When V2BaAs2 (I4/mmm) is calculated with DFT (r2SCAN), the mean net atomic charge of Ba from Bader analysis is 1.32 e, the mean net atomic charge of V from Bader analysis is 0.91 e and the mean net atomic charge of As from Bader analysis is -1.58 e. When TiAuGa (Immm) is calculated with DFT (r2SCAN), the mean net atomic charge of Ti from Bader analysis is 1.33 e, the mean net atomic charge of Au from Bader analysis is -1.29 e and the mean net atomic charge of Ga from Bader analysis is -0.04 e.